Computed values

| Formula | Symmetry | Functional | Remark | Maximum zone-center phonon frequency (no LO-TO splitting) [cm-1] |
|---|---|---|---|---|
| Pd5PbGe | P4/mmm | HSEsol | without LO-TO splitting | 249 |